Computed values

According to r2SCAN, InAlP2 (P-4m2) with C on 6.25% of the Al sites (6.8×10²⁰ cm⁻³) (ordered alloy, periodic array of neutral dopants, at the undoped r2SCAN lattice, site symmetry m, no spin-orbit coupling) (remark: not checked against measurements; another form is close in energy, and other methods may prefer it) has a shift on doping of the fourth-lowest level into which the conduction band edge splits (minority spin) of 0.182 eV and a spectral weight of the fourth-lowest level into which the conduction band edge splits (minority spin) of 26 %.

At the LAK on r²SCAN geometries level, heavily Se-doped 4H-SiC (P6_3mc) with 6.25% substitution on the C sublattice (3.0×10²¹ cm⁻³) (neutral dopant in a periodic supercell, hexagonal site with 4 Si neighbors, undoped r2SCAN lattice parameters, 3m site symmetry, without SOC) (remark: not checked against measurements; the structure may be peculiar to so small a cell; another form is close in energy, and other methods may prefer it; the conduction band edge is ill-defined) shows a shift on doping of the fourth-lowest level into which the conduction band edge splits of 0.341 eV and a spectral weight of the fourth-lowest level into which the conduction band edge splits of 26 %.

At the LAK on r²SCAN geometries level, heavily Mn-doped 4H-SiC (P6_3mc) with 6.25% substitution on the C sublattice (3.0×10²¹ cm⁻³) (neutral dopants in a periodic supercell, hexagonal site with 4 Si neighbours, lattice fixed at the undoped host's r2SCAN values, site symmetry m, without spin-orbit coupling) (remark: not checked against measurements; another form is close in energy, and other methods may prefer it; the conduction band edge is ill-defined) shows a shift on doping of the fourth-lowest level into which the conduction band edge splits (minority spin) of 0.414 eV and a spectral weight of the fourth-lowest level into which the conduction band edge splits (minority spin) of 8 %.